DFT results

trigonal Mn(SO₄)(SeO₃) in P-3, double counting: following, kelvin: 600 by r2SCAN+DMFT at 600 K → magnetic-ion PDOS normalized to the total DOS at the poorer DMFT gap edge (0 when the gap is absent or determined by a wide band) 20 %
orthorhombic MnFeB₂ in Pmc2₁, double counting: fixed, kelvin: 600 by r2SCAN+DMFT at 600 K with a fixed double counting → magnetic-ion PDOS normalized to the total DOS at the poorer DMFT gap edge (0 when the gap is absent or determined by a wide band) 0.00 %
CuHfF7 in P21, double counting: following, kelvin: 600 by r2SCAN+DMFT at 600 K → magnetic-ion PDOS normalized to the total DOS at the poorer DMFT gap edge (0 when the gap is absent or determined by a wide band) 39 %